With BEEF-vdW, we obtain for Cu1 Ge1 O3 [P2₁/c] (+1.5% biaxial strain in the (001) plane) a mean density of states in a window of roughly ±0.4 eV centred on EF of 0.476 states/eV per atom.
With r2SCAN meta-GGA, we obtain for intermetallic SrAg₃ [Pnma] a mean density of states in a window of roughly ±0.4 eV centred on EF of 0.377 states/eV per atom and an E − E(R3̄m) of -26.51 meV atom⁻¹.
With PBEsol+SOC, we obtain for WTiCo8Al2 [P3m1] a mean density of states in a window of roughly ±0.4 eV centred on EF of 1.276 states/eV per atom, a max. atomic spin moment ms of 0.745 μB and a highest atom-resolved orbital moment mL in absolute value of 0.038 μB.
Calculations on Nb1 Pt4 Se8 Te2 [P3m1] (at 2 GPa) with MS0 yield a mean density of states in a window of roughly ±0.4 eV centred on EF of 0.324 states/eV per atom.
With r2SCAN meta-GGA, we obtain for In7Ge5 [Pmm2] a mean density of states in a window of roughly ±0.4 eV centred on EF of 0.401 states/eV per atom.
Calculations on C2 Cr1 Mo2 N2 Nb1 [P3̄m1] (+1.5% uniaxial strain along [11-20]) with GGA-PBEsol yield a mean density of states in a window of roughly ±0.4 eV centred on EF of 0.410 states/eV per atom, a strain energy of 3.241 meV atom⁻¹ and an applied uniaxial stress (σ > 0 for tension) of 7.135 GPa.
Calculations on Ni1 O1 Se1 [P2₁3] with BEEF-vdW yield a mean density of states in a window of roughly ±0.4 eV centred on EF of 0.681 states/eV per atom.
With AM05, we obtain for Ti₄Ga₂Sn₅Ge (titanium gallium tin germanide) [Cm] a mean density of states in a window of roughly ±0.4 eV centred on EF of 0.442 states/eV per atom.